Within PBEsol on HSE06 geometries, a nearest-neighbor Sr_Hf–Ta_Hf pair in monoclinic HfO₂ (charge -2, spin 1/2, about C1 symmetry, nucleus: Hf with 7 O at 2.04 to 2.25 Å, 3.54 Å from the atom with the most spin) (remark: hardly checked against measurements for such a metal; the isotropic part lacks core polarization) is found to have a ¹⁷⁷Hf Fermi contact hyperfine interaction of 4.82 MHz and an axial part (A∥ − A_iso)/2 of the ¹⁷⁷Hf hyperfine tensor of -0.25 MHz.
Within HSE06, a nearest-neighbor C_O–C_O pair in HfZrO₄ [Pc] (polar orthorhombic phase, Hf and Zr in alternate (001) planes, charge +1, spin 1/2, on the O site with 2 Hf and 2 Zr at a mean 2.19 Å and the O site with 2 Hf and 2 Zr at a mean 2.19 Å, about C1 symmetry, nucleus: Hf with 7 O at 2.05 to 2.26 Å, 4.72 Å from the atom with the most spin) (remark: hardly checked against measurements for such a metal; this charge is never the stable one; the isotropic part lacks core polarization) is found to have a ¹⁷⁷Hf Fermi contact hyperfine interaction of 10.2 MHz and an axial part (A∥ − A_iso)/2 of the ¹⁷⁷Hf hyperfine tensor of 0.70 MHz.